Within RPBE, N segregated at the Σ3 (112)[1-10] symmetric tilt grain boundary in fcc Cu (one solute atom per 0.63 nm²) (remark: the same calculation in r2SCAN missed its lab check) is found to have a segregation energy at the most stable site, relative to an interstitial site in bulk Cu (negative = favorable segregation) of -0.30 eV.